Calculated properties

crystal & theory & remark & interfacial work of separation [J/m²] \\
\hline
Sn(100) (I4$_1$/amd) on top of BiCuS$_2$(001) (Pnma) & r2SCAN+rVV10 & this method failed a lab check: work of separation & 0.524 \\